Computed values

tetragonal SnMgCu2Se4 (P-42m, tetragonal), electrons
functional: r2SCAN with spin–orbit coupling
remark: The undoped crystal's own electrons and holes change the coefficient by 10 μV/K or more up to 10¹⁹ per cm³ at 300 K, up to 10²⁰ at 600 K and up to 10²⁰ at 900 K, and the second set's often at heavier doping and lower temperature too. Those values, of which some even have their sign reversed, hang on the overlap, and on giving electrons and holes the same relaxation time. r2SCAN can close a real gap. HSE06 gives these bands a gap of 0.40 eV
Seebeck coefficient α for a doping density of 1e+18/cm³ at 300 K: 6 μV/K
Seebeck coefficient α for a doping density of 1e+19/cm³ at 300 K: -2 μV/K
Seebeck coefficient α for a doping density of 1e+20/cm³ at 300 K: -41 μV/K